DFT results

[PET-OMat-S (machine-learned potential)] SrCuTiH6 (space group F-43m): E_f = -0.1 eV atom⁻¹
[r2SCAN] tetragonal Sr4CaCu (space group P4/mmm): E_f = 0.0 eV atom⁻¹
[HSE06] trigonal RuCu2Al3 (space group P-3m1): E_f = -0.5 eV atom⁻¹
[RPA@r2SCAN] In4Bi (space group C2/m) (remark: doubtful: it includes the strain energy of another functional's geometry): E_f = 0.0 eV atom⁻¹
[PET-OMat-S (machine-learned potential)] PuSb (space group P4/mmm): E_f = -0.7 eV atom⁻¹; vs observed: PuSb (Fm-3m): formation enthalpy = -150 kJ/mol, or -0.77732 eV/atom (298 K)
[PBEsol] orthorhombic LaInOSe2 (space group Aem2): E_f = -1.8 eV atom⁻¹
[r2SCAN-L] tetragonal WPtNi6 (space group P4/mmm) (remark: doubtful: it includes the strain energy of another functional's geometry): E_f = -0.1 eV atom⁻¹
[r2SCAN] tetragonal Fe4IrAl5 (space group P4/mmm) (remark: doubtful: it includes the strain energy of another functional's geometry): E_f = -0.3 eV atom⁻¹
[OFR2] trigonal ordered Ge0.5625Si0.4375 (space group P3m1) (remark: doubtful: it includes the strain energy of another functional's geometry): E_f = 0.0 eV atom⁻¹
[PBEsol] monoclinic AuP3O8 (space group C2/m): E_f = -1.8 eV atom⁻¹
[PBEsol] ZnPbO3 (space group R32): E_f = -1.1 eV atom⁻¹
[RPA@r2SCAN] hexagonal YGaCO (space group P6_3mc): E_f = -1.6 eV atom⁻¹